Co1 Pd3 in P63/mmc (+0.75% biaxial strain in the (0001) plane) was studied in PBEsol+DMFT, where its largest lasting moment of a d shell in the paramagnet equals 1.884 μB and its largest instantaneous moment of a d shell equals 2.023 μB.

Within MGGAC, zinc blende AlN (+3% shear strain between [110] and [001]) (remark: doubtful) is found to have an electron effective mass of 0.38 electron masses.

Co1 Hf1 Mn1 Pt1 in Pmmm (+1% biaxial strain in the (001) plane, other dimensions held) was studied in PBEsol, where its mean distance to the nearest neighbour equals 2.689 Å, its shortest distance from Mn to its first shell of neighbours equals 2.689 Å and its longest distance from Mn to its first shell of neighbours equals 2.812 Å.

Within PBEsol, Al3 Fe2 Sn1 in Fd-3m (remark: without LO-TO splitting) is found to have a highest zone-center phonon of 377 cm⁻¹.

Cu1 Np1 O1 Sb1 in P4/nmm was studied in PBEsol, where its volume equals 17 Å³ per atom.

Within PBEsol, Co1 Ge1 Mo2 in F-43m is found to have a magnetic moment of 0.2 μB per atom.

A7 P (-1% biaxial strain in the (0001) plane) was studied in rev-vdW-DF2, where its reflectance at 589 nm equals 59.78 %, its refractive index at 589 nm equals 4.547, its extinction coefficient at 589 nm equals 3.801, its refractive index at 193 nm equals 1.033 and its extinction coefficient at 193 nm equals 3.061. As measured, unstrained P (I-43m) has a refractive index of 2.117 (at 589 nm, optically isotropic form).

Au3 Ta5 in P4/mmm was studied in HSE06, where its volume equals 18 Å³ per atom.

FeCo3 in P63/mmc was studied in PBEsol, where its formation energy equals 0.0 eV per atom.

Within r2SCAN, ReFe2Si in Fm-3m is found to have a magnetic moment of 0.7 μB per atom.

BaTiSe3 in P63/mmc (+1% uniaxial strain along [0001]) was studied in vdW-DF-cx (remark: doubtful), where its density of states within about 0.2 eV of the Fermi level equals 0.341 states/eV per atom.

Nb1 Ni6 Ti5 in Immm was studied in SevenNet-l3i5 (machine-learned potential) (remark: without LO-TO splitting), where its highest zone-center phonon equals 270 cm⁻¹.